Computed values

At the MACE-MPA-0 (machine-learned potential) level, TiVCo4 (space group F-43m) shows a lowest optical phonon frequency at Γ (imaginary shown as negative) of 35.58 1/cm.